Simulation summary

In the lab, unstrained InSe (γ, R3m) shows a band gap of 1.25 eV (single crystal, 298 K, PL peak energy, exfoliated multilayer flake about 20 nm thick, photoluminescence). According to revM11, γ-InSe in #160 (+2% strain applied along the [1$\bar{1}$00] axis) has a computed band gap of 4.85 eV.

According to DFT (r2SCAN), Cd2TlAlCl4 in Cm has a computed band gap of 0.00 eV.

According to DFT (PBEsol), orthorhombic Co$_{3}$Cu$_{3}$Bi$_{2}$ in #38 (same cell size and shape as Co$_{3}$Cu$_{3}$Sn$_{2}$) has a computed band gap of 0.00 eV.

According to mBEEF, tetragonal ScRh$_{2}$PtB in #123 has a computed band gap of 0.00 eV.

At the rVV10 level, monoclinic C$_{4}$H$_{4}$O$_{2}$ in #4 shows a computed band gap of 3.40 eV.

According to DFT (r2SCAN), rhombohedral KClF$_{6}$ in #166 has a computed band gap of 3.28 eV.

According to DFT (r2SCAN), Mg3Nb2O8 in C2/m (-3% uniaxial strain along [100]) has a computed band gap of 4.82 eV.

According to PBEsol+DMFT, rhombohedral TiGaCl$_{6}$ in #148 has a computed band gap of 0.00 eV.

According to r2SCAN-L, tetragonal PtB in #141 has a computed band gap of 0.00 eV.

At the HSE06+D3 level, monoclinic C$_{4}$H$_{9}$NO$_{4}$Se in #7 (at 2 GPa) shows a computed band gap of 5.09 eV.

According to hybrid DFT (HSE06), tetragonal Fe$_{3}$Ru$_{4}$Si in #139 has a computed band gap of 0.00 eV.

At the HSE12s level, orthorhombic MgCdZnHgTe$_{4}$ in #25 (-1% strain applied along the [010] axis) shows a computed band gap of 1.50 eV.

At the hybrid DFT (HSE06) level, orthorhombic Bi$_{2}$TeO$_{6}$ in #64 shows a computed band gap of 2.78 eV.

According to DFT (PBEsol), BaCaSnBiO6 in F-43m (at 3 GPa) has a computed band gap of 0.00 eV.

At the DFT (r2SCAN) level, orthorhombic Co$_{2}$PtNi in #51 (at 4 GPa) shows a computed band gap of 0.00 eV.

Experimentally, unstrained ZnS (β (cubic)) has a band gap of 3.6 eV (direct). At the hybrid DFT (HSE06) level, trigonal ZnS in #156 ((11$\bar{2}$0) in-plane biaxial strain of -1.6%) shows a computed band gap of 3.44 eV.